Computed values

Task: estimate the r²SCAN+rVV10 result for triclinic CdH10C8O12 (P-1).
Answer: incompressibility 31 GPa

Q: What does DFT (r2SCAN) give for tetragonal CuPd9Zr2 (P4/mmm)?
A: The incompressibility is 177 GPa.

Task: estimate the DFT (r2SCAN) result for Sc6In2C (Fm-3m).
Answer: incompressibility 76 GPa

Q: What does DFT (r2SCAN) give for orthorhombic Au3CuY3 (Imm2)?
A: The incompressibility is 89 GPa.

Q: What does DFT (r2SCAN) give for tetragonal Au4AgBa2Si3 (P-4m2)?
A: The incompressibility is 84 GPa.

Q: What does r²SCAN+rVV10 give for Ge2Te3 (P-31m)?
A: The incompressibility is 32 GPa.

Q: What does DFT (r2SCAN) give for trigonal Pd2RhMg3 (P-3m1)?
A: The incompressibility is 114 GPa.

Task: estimate the DFT (r2SCAN) result for Ba3YIn4 (P4/mmm).
Answer: incompressibility 31 GPa

Q: What does DFT (r2SCAN) give for monoclinic AgGe2O6As (C2/c)?
A: The incompressibility is 66 GPa.

Task: estimate the DFT (r2SCAN) result for hexagonal Na3La9O27B8 (P-62m).
Answer: incompressibility 118 GPa

Q: What does DFT (r2SCAN) give for triclinic Ti2ZrCaO7 (P-1)?
A: The incompressibility is 174 GPa.

Q: What does DFT (r2SCAN) give for tetragonal ZnTi2Sb3 (P-4m2)?
A: The incompressibility is 94 GPa.

Q: What does DFT (r2SCAN) give for monoclinic GaPO4 (Cc)?
A: The incompressibility is 40 GPa.

Q: What does r²SCAN+rVV10 give for AgCrTe2 (R3m)?
A: The incompressibility is 59 GPa.

Q: What does r²SCAN+rVV10 give for tetragonal Bi2Y2Sr2P (I4/mmm)?
A: The incompressibility is 46 GPa.

Q: What does DFT (r2SCAN) give for hexagonal InRhCa (P-62m)?
A: The incompressibility is 81 GPa.